Calculated properties

Formula & Space group & Case & Theory & Result & measured \\
\hline
Ga2GeSiO7 & Cm, monoclinic & (010) facet, thickness t = 8.1 Å & HSE06@PBE & calculated smallest direct gap 3.673 eV & - \\
B3N2P & P3m1 & - & PW91 & density of states within about 0.4 eV of the Fermi level 0.029 states/eV per atom & - \\
ordered Mg0.25Cd0.5Zn0.25S & P3m1, trigonal & manganese atom occupying a zinc lattice site (Mn_{Zn}), 1 out of 4 & r2SCAN+rVV10 & net spin moment of the cell 5 μB; largest spin moment on one atom 4.228 μB & - \\
chalcopyrite AgGaSe2 & - & (110) facet, thickness t = 8.4 Å & HSE06@PBE & calculated smallest direct gap 2.404 eV & bulk AgGaSe2 (chalcopyrite, I-42d): band gap = 1.8 eV (298 K) \\